| crystal | case | method | remark | electronic dielectric constant along a | high-frequency dielectric constant along b | optical dielectric constant along the c axis |
|---|---|---|---|---|---|---|
| perovskite LaLuO3 | (111) film at -2% biaxial strain, space group P21/c, pseudocubic axes a ≤ b ≤ c | PBEsol | the same calculation in PBEsol on the r2SCAN+rVV10 structure missed its lab check | 4.51 | 4.74 | 4.74 |
| perovskite BaTiO3 with 6 La for Ba and 6 Al for Ti in 8 formula units | one quasi-random cell, stress-free, space group Ama2, pseudocubic axes a ≤ b ≤ c | PBEsol on r2SCAN+rVV10 geometries | this method missed its lab check | 5.19 | 5.13 | 5.13 |
| V-substituted TiO2 (rutile phase, 4 V replacing Ti, 1 Ti vacancy, 16 f.u. cell) | lowest arrangement found, stress-free, space group C2, the ideal rutile cell's axes a ≤ b | PBEsol | the same calculation in PBEsol on the r2SCAN+rVV10 structure missed its lab check | 7.45 | 7.45 | 8.20 |
| rutile TiO2 with 1 Lu for Ti and 1 interstitial H in 16 formula units | lowest arrangement found, stress-free, space group P1, the ideal rutile cell's axes a ≤ b | PBEsol | the same calculation in PBEsol on the r2SCAN+rVV10 structure missed its lab check; the rutile cell can't hold a distortion that may lower it | 6.78 | 6.82 | 8.02 |
| TiO2 (anatase, 24 f.u.) with 2 of the Ti sites occupied by Y and 1 of the O sites vacant | lowest arrangement found, stress-free, space group Pm, the ideal anatase cell's axes a ≤ b | PBEsol | the same calculation in PBEsol on the r2SCAN+rVV10 structure missed its lab check | 6.16 | 6.38 | 5.83 |
| a (001) superlattice of anatase TiO2 and SiO2 | 2 and 1 cation planes in turn, stress-free, space group C2/c, the ideal anatase cell's axes a ≤ b | PBEsol | the same calculation in PBEsol on the r2SCAN+rVV10 structure missed its lab check | 5.50 | 5.50 | 5.41 |
| Y-substituted BaZrO3 perovskite (2 Y replacing Ba, 1 Ba vacancy, 8-f.u. cell) | lowest arrangement found, stress-free, space group Pmm2, pseudocubic axes a ≤ b ≤ c | PBEsol on r2SCAN+rVV10 geometries | this method missed its lab check | 4.77 | 4.88 | 4.86 |
| lanthanum- and potassium-codoped perovskite CaTiO3, 1 La and 1 K for Ca per 8 formula units | lowest arrangement found, stress-free, space group R3, pseudocubic axes a ≤ b ≤ c | LDA | the same calculation in PBEsol on the r2SCAN+rVV10 structure missed its lab check | 6.06 | 6.06 | 6.06 |
| perovskite KTaO3 with 1 Na for K in 8 formula units | stress-free, space group Pm-3m, pseudocubic axes a ≤ b ≤ c | PBEsol on r2SCAN+rVV10 geometries | this method missed its lab check | 5.43 | 5.43 | 5.43 |
| Ruddlesden-Popper Sr4Ti3O10 with 2 La for Sr and 2 Sc for Ti in 2 formula units | lowest arrangement found, stress-free, space group P1, the ideal Ruddlesden-Popper cell's axes a ≤ b | LDA | the same calculation in PBEsol on the r2SCAN+rVV10 structure missed its lab check; the Ruddlesden-Popper cell can't hold tilts that may lower it | 5.30 | 5.31 | 5.18 |
| a (100) superlattice of anatase TiO2 and SnO2 | 3 and 1 cation planes in turn, stress-free, space group Pmma, the ideal anatase cell's axes | PBEsol | the same calculation in PBEsol on the r2SCAN+rVV10 structure missed its lab check | 6.08 | 5.76 | 5.60 |